First-principles data

At the r2SCAN level, BeSe in F-43m (in tension along [111], other stresses relaxed) shows a d_min(Be–Se) at peak stress (neighbor pairs of the unstrained lattice) of 2.23 angstrom and a d_max(Be–Se) at peak stress over pairs that are neighbors at zero strain of 2.55 angstrom.